MgSn4Te5 (C2/m, monoclinic), neutral point defect V_Sn (site 1 of 2), 30-atom cell, μ_i = μ_i(pure element) / DFT (PBEsol) / energy of formation 0.80 eV
CrFe2Rh3 (Cmmm) / DFT (PBEsol) (remark: doubtful) / incompressibility 215 GPa
ordered In0.5Al0.5P0.5Sb0.5 (P3m1, trigonal) / PET-MAD-S 1.6 (machine-learned potential) / C44 22.74 GPa / Poisson's ratio (Voigt–Reuss–Hill average) 0.288 / empirical-model Hv 4.230 GPa / v_L (polycrystal) 4.597 km s⁻¹ / shear sound speed (polycrystalline) 2.509 km s⁻¹ / Debye temperature from elastic wave velocities 276.1 K
SrO (P63/mmc), (10-11) surface, 6.0 Å film / r2SCAN+SOC / EA 2.50 eV; vs expt.: SrO (Fm-3m): electron affinity 1 eV
PtPd3(100) surface (I4/mmm, tetragonal), 5.8 Å thick film / PET-OMAD-S (machine-learned potential) / surface energy γ 1.87 J/m2
PuCl3 (plutonium trichloride) (P63/m, hexagonal), (0001) surface, 4.2 Å thick film / MVS (remark: doubtful) / electronic DOS in a window of about ±0.2 eV centered on the Fermi energy 0.615 states/eV per atom / spin polarization near E_F 100 %
Cs2K4IBr5 (Cmmm, orthorhombic) / r2SCAN+D4 / heat of formation -2.03 eV per atom
Bi2SeO6(110) surface (Ccce, orthorhombic), 8.0 Å thick film / r2SCAN+D3(BJ)-ATM / calculated bandgap energy 3.14 eV
ScTiAl6 (P4/mmm, tetragonal) / HSE12s / electronic DOS in a window of about ±0.4 eV centered on the Fermi energy 0.335 states/eV per atom
Ru2CoCuAl4 (P4mm), (110) surface, 8.4 Å film / hybrid DFT (HSE06) / calculated bandgap energy 0.00 eV
Rb2Sb2Al2O7 (P-3m1, trigonal), point defect F_O (5-fold site), substitution level 1/14 / hybrid DFT (HSE06) / cell length a 5.724 Å / c lattice constant 8.391 Å / average bond length at the dopant site (2 nearest neighbors) 2.236 Å / change in average atomic volume -0.515 %
AgBrCl (Cm, monoclinic) / rVV10 / electronic DOS in a window of about ±0.2 eV centered on the Fermi energy 0.711 states/eV per atom / mean carrier speed at the Fermi energy 3.251 10⁵ m/s / isotropic shear modulus μ (Hill approximation) 8.18 GPa / VRH Young's modulus 22.18 GPa / Poisson's ratio (Voigt–Reuss–Hill average) 0.355
KNaTeBr6 (P312, trigonal), neutral point defect Ar_i, 27-atom cell, μ_i = μ_i(pure element) / hybrid DFT (HSE06) (remark: doubtful: it includes the strain energy of another functional's geometry) / energy of formation 0.42 eV
ordered Rb0.5K1.5CuAs (Pm, monoclinic), neutral point defect H_i, 32-atom cell, μ_i = μ_i(pure element) / vdW-DF3-opt1 / energy of formation 0.54 eV
Nb14WZn (P4/mmm), neutral H interstitial, 32-atom cell / hybrid DFT (HSE06) / electronic DOS in a window of about ±0.4 eV centered on the Fermi energy 0.816 states/eV per atom
Rh5Ni4(101) surface (I4/mmm, tetragonal), 13.2 Å thick film / r2SCAN+rVV10 / work function Φ 4.80 eV
LiMnO2 (lithium manganese(III) oxide) (Fddd, orthorhombic), point defect Mg_Li, substitution level 1/8 / HSEsol / calculated max. energy gap near E_F 1.978 eV / calculated gap between the highest occupied and lowest unoccupied levels 1.978 eV / net μ_spin per cell 1 μB / largest local magnetic moment (spin contribution) 4.304 μB
HfTaV2Ge2 (P4mm, tetragonal), neutral point defect v_Ta, periodic cell with 24 atoms / DFT (PBEsol) / electronic DOS in a window of about ±0.4 eV centered on the Fermi energy 0.553 states/eV per atom
LiAlSiGeO6 (P2, monoclinic) / DFT (PBEsol) / conduction-band effective mass 0.52 mₑ
LiSnBr3 (P21/m, monoclinic) / DFT (r2SCAN) / heat of formation -1.27 eV per atom
Co2PdNi3 (C2/m, monoclinic) / PET-OMat-S (machine-learned potential) / isotropic shear modulus μ (Hill approximation) 83.06 GPa / VRH Young's modulus 213.0 GPa / Poisson's ratio (Voigt–Reuss–Hill average) 0.282 / v_L (polycrystal) 5.357 km s⁻¹ / shear sound speed (polycrystalline) 2.952 km s⁻¹ / Debye temperature from elastic wave velocities 432.4 K
Sc7Co2S2(010) surface (Imm2, orthorhombic), 20.3 Å thick film / DFT (PBEsol) / work function Φ 3.89 eV
ordered Hf0.125Zr0.375Ti0.5N (R3m, rhombohedral), substitutional vanadium on the Ti site (site 3 of 4), 8.33% V doping / HSE12s / electronic DOS in a window of about ±0.4 eV centered on the Fermi energy 0.311 states/eV per atom
stannite CZGSe (I-42m, tetragonal), point defect Nb_Cu, substitution level 1/8 / PET-MAD-S 1.6 (machine-learned potential) / substitution energy 1.40 eV